Sr2Ca4PbSiO2 (I4/mmm), (100) surface; r2SCAN meta-GGA (remark: on (100), N next to Ca and Sr, H to O); adsorption energy ΔE<sub>ads</sub> of NH<sub>3</sub> dissociated into neighboring fragments, calculated with r2SCAN -0.67 eV
TiMnFe2Ni4Sb4 (P-42m), (110) surface; r2SCAN meta-GGA (remark: on the Ni side of (110), next to Ni and Ti); adsorption energy ΔE<sub>ads</sub> of NH<sub>3</sub> dissociated into neighboring fragments, calculated with r2SCAN -2.14 eV